Computed values

formula	space group	theory	result
Tl3NbSe3S	R3m	r²SCAN+rVV10	average Bader charge of Tl 0.57 e; average Bader charge of Nb 1.73 e; average Bader charge of Se -0.85 e; average Bader charge of S -0.91 e
samarium molybdate	C2/c	r²SCAN	average Bader charge of Sm 2.32 e; average Bader charge of Mo 2.78 e; average Bader charge of O -1.08 e